DFT results

We ran r2SCAN on B on Si's site with added H near the interface of pseudomorphic Si0.75Ge0.25 on Si(001) (d_int = 3.4 Å (in Si, from interface #1)) (remark: one site in one model; one charge is only metastable; the passivant doesn't stay bonded at the defect; the same calculation in HSE06 missed its lab check) and found that its E(0/-1) − EV, with EV of Si0.75Ge0.25 is 1.41 eV and its E(0/-2) − EV, with EV of Si0.75Ge0.25 is 0.84 eV.

When a Si vacancy near the interface of SiO2 on Si0.75Ge0.25(001) strained to Si (3.5 Å into the Si0.75Ge0.25 from interface 1, at a site bonded to 1 Ge + 3 Si) is calculated with HSE06 (remark: one site in one model; one charge is only metastable; a nearby site is lower; a lower state of another sort isn't counted; includes a wider rearrangement of the stack; this method missed its lab check), the E(+1/0) − EV, with EV of Si0.75Ge0.25 is -0.38 eV, the E_CBM(Si0.75Ge0.25) − ε(+1/0) is 1.29 eV, the thermodynamic charge-state transition energy (+1/0) measured from the valence band top of amorphous SiO2 is 3.36 eV and the E_CBM(a-SiO2) − ε(+1/0) is 4.12 eV.